Relaxed structures from a DFT study of C on O's site next to W on Hf's site in HfZrO4 (Pc); polar orthorhombic phase, Hf and Zr in alternate (001) planes, at a 3-fold site of O

They can include metastable forms, forms that only their symmetry keeps from distorting, and reference structures, such as a clean host or a free molecule. Many lattices were held, and may come from another functional. Learned potentials proposed many of the starting structures, and made any amorphous part.

A supercell with the defect (1 C, 15 Hf, 63 O, 1 W and 16 Zr atoms, charge -1, net moment 1 μB), relaxed in r2SCAN:
96
Lattice="10.5309 0 -0.0159 -0.0154 5.0511 10.1562 5.2654 -10.1022 -0.008" pbc="T T T"
Hf 8.085 -6.226 0.003
Hf 10.723 -3.89 -0.011
Hf 2.817 -1.176 0.001
Hf 8.085 -1.177 -0.002
O 11.963 -5.245 1.246
O 4.063 -4.864 1.241
O 4.061 0.192 1.239
O 9.323 0.182 1.242
O 6.687 -5.249 1.26
O 9.33 -4.868 1.266
O 1.423 -0.196 1.263
O 6.683 -0.199 1.254
O 5.934 -7.944 1.813
O 11.212 -7.938 1.762
O 8.581 -7.218 1.817
O 13.849 -7.223 1.776
O 5.937 -2.898 1.842
O 11.21 -2.892 1.804
O 3.315 -2.177 1.799
O 8.576 -2.155 1.835
Zr 10.382 -6.262 2.544
Zr 5.093 -6.241 2.527
Zr 7.729 -3.875 2.531
Zr 13.008 -3.864 2.518
Zr 10.37 -1.181 2.521
Zr 2.478 1.167 2.541
Zr 7.714 1.17 2.519
Zr 5.103 -1.153 2.578
O 3.751 0.079 3.727
O 6.478 -5.254 3.81
O 11.737 -5.23 3.809
O 3.834 -4.878 3.817
O 9.114 -4.898 3.811
O 1.176 -0.181 3.822
O 6.504 -0.191 3.834
O 9.112 0.201 3.802
O 12.408 -7.856 4.243
O 12.426 -2.857 4.339
O 7.162 -7.92 4.374
O 9.805 -7.306 4.36
O 15.05 -7.24 4.354
O 7.178 -2.888 4.38
O 4.534 -2.215 4.377
O 9.796 -2.192 4.351
Hf 8.055 -1.169 5.043
Hf 8.061 -6.238 5.073
Hf 13.308 -6.228 5.08
Hf 5.427 -3.892 5.069
Hf 10.696 -3.87 5.053
Hf 2.794 -1.159 5.057
Hf 10.683 1.174 5.059
W 5.585 1.351 5.316
O 6.661 -5.247 6.326
O 11.942 -5.2 6.331
O 14.569 -4.856 6.322
O 9.284 -4.819 6.314
O 6.683 -0.27 6.347
O 11.938 -0.187 6.319
O 4.039 0.21 6.257
O 9.307 0.183 6.323
O 5.921 -2.903 6.905
O 11.207 -2.882 6.881
O 8.572 -2.152 6.896
O 3.308 -2.135 6.901
C 5.938 2.147 6.889
O 0.66 2.152 6.907
O 8.589 2.887 6.889
O 3.243 2.953 6.94
Zr 15.632 -6.232 7.599
Zr 10.331 -6.141 7.619
Zr 7.707 -3.849 7.599
Zr 13.011 -3.846 7.604
Zr 10.37 -1.183 7.604
Zr 5.1 -1.144 7.575
Zr 2.473 1.195 7.593
Zr 7.766 1.15 7.627
O 6.478 -5.237 8.891
O 11.76 -5.236 8.888
O 14.382 -4.862 8.875
O 9.096 -4.833 8.888
O 6.505 -0.205 8.899
O 11.772 -0.192 8.874
O 3.872 0.209 8.861
O 9.157 0.174 8.91
O 12.438 -2.856 9.425
O 4.538 -2.183 9.427
O 9.803 -2.193 9.433
O 9.814 2.863 9.447
O 7.17 -2.865 9.456
O 7.226 2.145 9.533
O 1.91 2.181 9.451
O 4.55 2.895 9.466
Hf 5.426 -3.869 10.146
Hf 10.694 -3.879 10.137
Hf 13.345 -1.164 10.122
Hf 5.448 1.196 10.142

A supercell with the defect (1 C, 15 Hf, 63 O, 1 W and 16 Zr atoms, charge -1, net moment 1 μB), relaxed in HSE06:
96
Lattice="10.5309 0 -0.0159 -0.0154 5.0511 10.1562 5.2654 -10.1022 -0.008" pbc="T T T"
Hf 5.44 -8.914 -0.002
Hf 10.708 -8.923 -0.007
Hf 8.085 -6.232 0.015
Hf 10.723 -3.887 0
Hf 5.464 -3.85 -0.004
Hf 2.817 -1.183 0.01
Hf 8.085 -1.185 0.007
O 4.078 -4.879 1.249
O 4.075 0.178 1.243
O 9.336 0.169 1.249
O 6.702 -5.239 1.267
O 11.979 -5.233 1.253
O 9.345 -4.884 1.275
O 1.434 -0.188 1.269
O 6.696 -0.188 1.257
O 5.947 -7.928 1.798
O 11.227 -7.923 1.751
O 8.596 -7.24 1.803
O 13.863 -7.244 1.761
O 5.951 -2.886 1.83
O 11.222 -2.877 1.792
O 3.328 -2.2 1.782
O 8.589 -2.174 1.82
Zr 5.088 -6.247 2.539
Zr 7.726 -3.875 2.542
Zr 13.005 -3.863 2.53
Zr 10.366 -1.186 2.531
Zr 2.472 1.164 2.548
Zr 7.714 1.166 2.527
Zr 10.378 -6.27 2.558
Zr 5.1 -1.16 2.585
O 3.727 0.05 3.715
O 6.461 -5.244 3.813
O 11.719 -5.219 3.813
O 3.815 -4.894 3.821
O 9.096 -4.913 3.815
O 1.157 -0.168 3.825
O 6.497 -0.193 3.829
O 9.098 0.189 3.806
O 12.405 -7.851 4.229
O 9.799 -7.317 4.349
O 15.042 -7.251 4.34
O 12.416 -2.843 4.322
O 9.785 -2.204 4.335
O 7.155 -7.91 4.356
O 7.171 -2.881 4.367
O 4.525 -2.23 4.361
Hf 8.05 -1.174 5.05
Hf 8.06 -6.247 5.084
Hf 13.301 -6.24 5.095
Hf 5.425 -3.89 5.079
Hf 10.696 -3.863 5.062
Hf 2.794 -1.163 5.067
Hf 10.683 1.18 5.069
W 5.595 1.361 5.327
O 6.674 -5.235 6.334
O 11.953 -5.182 6.339
O 14.579 -4.865 6.33
O 9.295 -4.823 6.323
O 11.951 -0.172 6.326
O 4.057 0.205 6.261
O 9.318 0.177 6.333
O 6.694 -0.245 6.35
O 5.936 -2.882 6.89
O 11.219 -2.859 6.865
O 8.579 -2.162 6.887
O 3.322 -2.147 6.889
O 0.675 2.172 6.893
C 5.963 2.179 6.87
O 3.258 2.94 6.932
O 8.604 2.873 6.88
Zr 15.628 -6.232 7.609
Zr 10.325 -6.132 7.63
Zr 7.704 -3.843 7.608
Zr 13.009 -3.837 7.615
Zr 10.365 -1.183 7.614
Zr 5.099 -1.142 7.581
Zr 2.47 1.2 7.603
Zr 7.768 1.152 7.636
O 6.462 -5.222 8.893
O 11.743 -5.217 8.89
O 14.366 -4.873 8.879
O 9.08 -4.842 8.891
O 6.491 -0.19 8.898
O 11.757 -0.18 8.878
O 3.859 0.198 8.863
O 9.143 0.163 8.916
O 7.162 -2.853 9.442
O 12.431 -2.842 9.408
O 4.53 -2.193 9.408
O 9.795 -2.204 9.417
O 1.902 2.192 9.435
O 9.807 2.851 9.432
O 7.217 2.156 9.515
O 4.544 2.886 9.45
Hf 13.346 -1.168 10.132

A supercell with the defect (1 C, 15 Hf, 63 O, 1 W and 16 Zr atoms, charge -1, net moment 1 μB), relaxed in PBEsol:
96
Lattice="10.5309 0 -0.0159 -0.0154 5.0511 10.1562 5.2654 -10.1022 -0.008" pbc="T T T"
Hf 8.086 -6.226 0.002
Hf 10.723 -3.89 -0.012
Hf 2.818 -1.177 0
Hf 8.086 -1.179 -0.002
O 4.063 -4.864 1.246
O 4.062 0.191 1.245
O 9.323 0.182 1.248
O 6.687 -5.249 1.268
O 11.961 -5.246 1.254
O 9.33 -4.869 1.274
O 1.421 -0.196 1.269
O 6.682 -0.201 1.265
O 5.937 -7.939 1.81
O 11.217 -7.936 1.761
O 8.587 -7.223 1.816
O 13.853 -7.226 1.773
O 5.942 -2.895 1.839
O 11.215 -2.89 1.801
O 3.32 -2.182 1.797
O 8.582 -2.159 1.832
Zr 10.381 -6.261 2.541
Zr 5.09 -6.238 2.527
Zr 7.725 -3.876 2.53
Zr 13.006 -3.866 2.517
Zr 10.368 -1.181 2.519
Zr 2.474 1.165 2.537
Zr 7.712 1.168 2.517
Zr 5.1 -1.152 2.578
O 3.747 0.077 3.725
O 6.476 -5.255 3.815
O 11.737 -5.236 3.813
O 3.832 -4.878 3.82
O 9.113 -4.906 3.814
O 1.173 -0.183 3.825
O 6.498 -0.185 3.844
O 9.11 0.2 3.804
O 12.41 -7.868 4.246
O 15.047 -7.239 4.347
O 12.426 -2.861 4.331
O 9.796 -2.194 4.343
O 7.164 -7.922 4.366
O 9.815 -7.315 4.368
O 7.178 -2.888 4.372
O 4.533 -2.212 4.371
Hf 8.058 -1.169 5.042
Hf 8.061 -6.241 5.075
Hf 13.306 -6.23 5.083
Hf 5.427 -3.89 5.069
Hf 10.696 -3.872 5.051
Hf 2.791 -1.16 5.053
Hf 10.684 1.176 5.057
W 5.595 1.349 5.316
O 6.66 -5.247 6.333
O 11.938 -5.2 6.341
O 14.566 -4.856 6.329
O 9.28 -4.815 6.32
O 11.939 -0.184 6.327
O 4.04 0.222 6.253
O 9.309 0.181 6.329
O 6.68 -0.273 6.353
O 5.923 -2.898 6.901
O 11.212 -2.877 6.875
O 8.575 -2.155 6.894
O 3.312 -2.135 6.896
O 0.664 2.158 6.902
C 5.941 2.15 6.9
O 8.591 2.883 6.888
O 3.249 2.951 6.94
Zr 15.627 -6.23 7.598
Zr 10.327 -6.135 7.618
Zr 7.7 -3.849 7.598
Zr 13.008 -3.844 7.604
Zr 10.368 -1.182 7.603
Zr 5.094 -1.134 7.568
Zr 7.761 1.145 7.624
Zr 2.468 1.196 7.593
O 6.475 -5.236 8.893
O 11.759 -5.235 8.892
O 14.379 -4.861 8.878
O 9.093 -4.832 8.89
O 6.505 -0.208 8.902
O 11.771 -0.193 8.878
O 3.871 0.211 8.86
O 9.156 0.174 8.913
O 12.438 -2.857 9.419
O 4.537 -2.18 9.417
O 9.803 -2.192 9.427
O 1.91 2.178 9.446
O 9.816 2.866 9.441
O 7.172 -2.868 9.453
O 7.23 2.141 9.53
O 4.551 2.899 9.46
Hf 5.425 -3.867 10.144
Hf 10.695 -3.879 10.137
Hf 13.348 -1.164 10.12
Hf 5.452 1.198 10.137

A supercell with the defect (1 C, 15 Hf, 63 O, 1 W and 16 Zr atoms, charge -1, net moment 1 μB), relaxed in RPBE:
96
Lattice="10.5309 0 -0.0159 -0.0154 5.0511 10.1562 5.2654 -10.1022 -0.008" pbc="T T T"
Hf 8.086 -6.225 -0.008
O 11.945 -5.259 1.243
O 4.047 -4.848 1.237
O 4.045 0.207 1.238
O 9.306 0.197 1.237
O 6.669 -5.262 1.255
O 9.314 -4.855 1.262
O 1.407 -0.208 1.258
O 6.666 -0.214 1.252
O 5.924 -7.957 1.835
O 11.203 -7.949 1.777
O 8.57 -7.207 1.838
O 13.838 -7.211 1.798
O 11.199 -2.904 1.824
O 3.304 -2.161 1.824
O 5.926 -2.909 1.861
O 8.565 -2.143 1.854
Zr 10.379 -6.258 2.53
Zr 5.09 -6.237 2.515
Zr 7.723 -3.879 2.517
Zr 13.005 -3.867 2.506
Zr 10.366 -1.176 2.507
Zr 2.479 1.16 2.531
Zr 7.709 1.165 2.508
Zr 5.102 -1.148 2.568
O 3.78 0.112 3.734
O 6.492 -5.272 3.8
O 11.751 -5.249 3.799
O 3.848 -4.862 3.806
O 9.127 -4.885 3.801
O 1.194 -0.2 3.81
O 6.512 -0.199 3.826
O 9.126 0.217 3.789
O 12.425 -7.884 4.264
O 9.825 -7.292 4.377
O 15.068 -7.218 4.371
O 7.198 -2.909 4.392
O 12.449 -2.883 4.356
O 4.553 -2.19 4.392
O 9.818 -2.171 4.363
O 1.917 2.159 4.398
Hf 10.696 -3.874 5.041
Hf 2.797 -1.156 5.043
Hf 8.059 -1.168 5.03
Hf 10.686 1.173 5.047
Hf 8.063 -6.238 5.064
Hf 13.309 -6.226 5.07
Hf 5.428 -3.893 5.058
W 5.582 1.345 5.318
O 6.645 -5.261 6.322
O 11.923 -5.218 6.328
O 9.268 -4.808 6.309
O 14.551 -4.843 6.317
O 6.666 -0.289 6.338
O 11.922 -0.201 6.314
O 4.018 0.226 6.257
O 9.292 0.194 6.315
O 5.907 -2.915 6.926
O 11.194 -2.896 6.9
O 3.295 -2.122 6.918
O 8.561 -2.142 6.914
C 5.912 2.122 6.924
O 11.177 2.139 6.912
O 8.568 2.9 6.912
O 3.233 2.963 6.962
Zr 15.625 -6.228 7.587
Zr 10.331 -6.142 7.606
Zr 7.703 -3.854 7.587
Zr 13.006 -3.848 7.591
Zr 10.366 -1.178 7.59
Zr 5.094 -1.138 7.566
Zr 7.755 1.143 7.614
Zr 2.468 1.191 7.582
O 6.489 -5.254 8.88
O 11.773 -5.253 8.878
O 9.108 -4.818 8.877
O 14.393 -4.845 8.864
O 6.516 -0.225 8.889
O 11.782 -0.208 8.863
O 3.881 0.225 8.853
O 9.166 0.189 8.897
O 12.458 -2.879 9.439
O 4.556 -2.16 9.442
O 9.822 -2.172 9.446
O 7.19 -2.887 9.47
O 7.246 2.122 9.546
O 1.93 2.158 9.468
O 4.569 2.92 9.485
O 9.834 2.887 9.463
Hf 5.427 -3.87 10.136
Hf 10.695 -3.881 10.125
Hf 13.344 -1.163 10.114
Hf 5.448 1.195 10.126
Hf 10.707 1.16 10.135
Hf 2.801 3.877 10.146
Hf 8.069 3.875 10.142
